Calculated properties

| compound | symmetry | case | functional | remark | result |
|---|---|---|---|---|---|
| Mg2CuAs2O8 | P-1 | neutral He interstitial, 26-atom cell | SOGGA | - | net spin moment of the cell 1.999 μB; largest spin moment on one atom 0.611 μB |
| ordered Ni3In0.5Ga0.5 | P4/mmm | neutral gallium on the indium site, 32-atom cell | DFT (PBEsol) | doubtful: a reported test of magnetic order or of stability may not show what is said of it | net spin moment of the cell 5.832 μB |
| stishovite (SiO2) | P42/mnm | sodium dopant on a silicon site, 25% Na | WC | - | net spin moment of the cell 3 μB; largest spin moment on one atom 0.545 μB |
| LiH2N | - | Ni substituting for Li in a sheet, 12.5% Ni | DFT (PBEsol) | - | net spin moment of the cell 1 μB; largest spin moment on one atom 0.785 μB |